DFT results

N_O defect in a-In-Ga-Zn-O with a cation ratio of In:Ga:Zn = 3:2:1, at an O site with original Ga–O bonds of 1.98 and 2.11 Å and In–O bonds of 2.12 and 2.19 Å, EF at the CBM, referenced to ½N₂ and ½O₂; HSE06 hybrid DFT (remark: a learned potential made the glass; not checked against measurements, and a related check on crystals missed; one site in one model); formation energy in charge state +1: 5.95 eV; formation energy in charge state -1: 3.80 eV
gaseous Sc(OH), name: hydroxoscandium; ωB97X-D3(BJ); harm. freq. (mode 1/4, ascending): 283 cm⁻¹; harm. freq. (mode 2/4, ascending): 298 cm⁻¹; harm. freq. (mode 3/4, ascending): 745 cm⁻¹; harm. freq. (mode 4/4, ascending): 4002 cm⁻¹
dissociation of adsorbed CH₂CHCCH into adsorbed CH₂CHCC and H on Mo/N-terminated β-Mo₂N(001); harmonic transition-state theory on rev-vdW-DF2 (remark: this method missed its lab check on barriers; the program warned about an electronic state); log10 of the forward rate coefficient in s⁻¹ at 200 °C: 9.4; log10 of the forward rate coefficient in s⁻¹ at 300 °C: 10.0; log10 of the forward rate coefficient in s⁻¹ at 400 °C: 10.5; log10 of the backward rate constant in site⁻¹ s⁻¹ at 300 °C and unit coverages: 8.4; log10 of the probability of reaction per surface impingement from the gas at 300 °C: 0.0
AlN (wurtzite), Sc content 16.7% of all cation sites, adjacent basal planes filled in turn by Sc, Al₄₀Sc₈N₄₈ cell relaxed to zero stress, spatially uniform P reversal passing through the layered hexagonal configuration; DFT-LDA (remark: the same calculation in r2SCAN+rVV10 missed its lab check; real films switch at far lower fields); intrinsic Ec from the steepest slope of the path (forward): 20.3 MV/cm; theoretical intrinsic coercivity from the steepest slope of the polarization-reversal path, backward: 20.3 MV/cm
wurtzite AlN [P63mc], B on Al's site next to interstitial N, in its lowest form at each charge; DD-r2SCAN (remark: not checked against measurements); lowest eigenvalue of the elastic dipole tensor in charge state -1, with the Fermi level at the VBM (positive for lattice expansion): -8.4 eV; elastic dipole tensor, middle principal component, q = -1, EF at VBM, positive if the defect expands the lattice: -2.0 eV; largest principal value of the elastic dipole tensor in charge state -1 with the Fermi level at the VBM (positive for lattice expansion): 14.4 eV
a-SiO₂ (4.1 OH/nm²), reaction O-H* + HfCp2Me2 → O-Hf(C5H5)2Me* + CH4 (HfCp2Me2 = bis(cyclopentadienyl)dimethylhafnium) at a full inhibitor layer of acetic acid (bound by AcOH + OH* → C2H3O2* + H2O; 3.4 per nm²), less one molecule per cell,, 1.45 nm² slab cell, gas phase at 10 Pa; transition-state theory on rev-vdW-DF2//r2SCAN+rVV10 (remark: not checked against measurements; one patch of a glass that a learned potential made; the slab has a lower form; with estimated vibrations); lg(r_net / s⁻¹) per site, competing pathways excluded, T = 150 °C: -1.7; lg(r_net / s⁻¹) per site, competing pathways excluded, T = 250 °C: -1.7; lg(r_net / s⁻¹) per site, competing pathways excluded, T = 350 °C: -1.7
clean platinum (111) surface, MoCl5 adsorbed on a full inhibitor layer of 3-hexyne (bound by hexyne → C6H9* + ½ H2; 3.0 per nm²), less one molecule per cell,, simulation cell cross-section 1.67 nm²; transition-state theory on optB88-vdW//r2SCAN+rVV10 (remark: not checked against measurements; with estimated vibrations); Ea(molecular desorption, 400 °C) in the Arrhenius rate law: 1.69 eV; log10 of the first-order rate constant for molecular desorption in s⁻¹ at 250 °C: 1.9; log10 of the first-order rate constant for molecular desorption in s⁻¹ at 400 °C: 5.5; log10 of the first-order rate constant for molecular desorption in s⁻¹ at 550 °C: 7.8
amorphous In-Ga-Zn-O (In:Ga:Zn = 10:1:1), O atom (bonded to 4 In; 2.71 Å from the defect) at an O vacancy holding one H (charge +1; as H on metal; the missing O was bonded to 4 In; nearest metals In at 2.1 Å, In at 2.2 Å, In at 2.3 Å, In at 2.6 Å and In at 3.5 Å); LAK on r2SCAN geometries (remark: such values missed their lab check; a learned potential made the glass); ¹⁷O quadrupole coupling constant (C_Q): -1.18 MHz
GaAs (gallium arsenide) [F-43m], Lomer dislocation, Burgers vector 1/2⟨110⟩, line along ⟨110⟩, glide plane (001), core structure: 5/7 ring, dipole array with cores 20 Å apart; HSE06 on r2SCAN geometries (remark: this method missed its lab check; the crystal between the cell's cores is strongly sheared); highest occupied electronic state of the two cores, referenced to the bulk valence band edge (bulk Eg = 1.36 eV): 0.28 eV; E_LUMO − E_VBM(bulk), lowest over both cores (bulk Eg = 1.36 eV): 0.68 eV
S at the (11-21)[1-100] symmetric tilt grain boundary in hcp Ru, one solute atom per 0.84 nm²; GGA-PBEsol (remark: only its sign in r2SCAN was checked against measurements); Rice-Wang embrittlement energy per solute atom, signed negative for embrittlers and positive for cohesion enhancers, solute at its lowest-energy site on either fracture surface: -3.42 eV
single Ir atom adsorbed on Ti(0001); transition-state theory on r2SCAN+rVV10 with PBEsol's prefactor (remark: this method missed its lab check on barriers); rate constant k_hop(25 °C) per path, easiest direction: 5.3e+07 s⁻¹; rate constant k_hop(100 °C) per path, easiest direction: 4.4e+08 s⁻¹; rate constant k_hop(250 °C) per path, easiest direction: 5e+09 s⁻¹; rate constant k_hop(400 °C) per path, easiest direction: 1.9e+10 s⁻¹
orthorhombic Hf0.5Zr0.5O2 between W(001) electrodes, O atom (bonded to 2 Hf at 2.10 to 2.14 Å and 2 W at 2.17 Å; 1.5 Å into the orthorhombic Hf0.5Zr0.5O2 from the electrode's outer plane that the polarization points towards) in a stack; r2SCAN ΔSCF (remark: atoms' shifts narrowly missed their lab check; one small model of the interface; the shift's zero is unsure by a few tenths of an eV); O 1s CLS (ref. mean BE in o-Hf₀.₅Zr₀.₅O₂, 3–5.5 Å away from the metal): 0.06 eV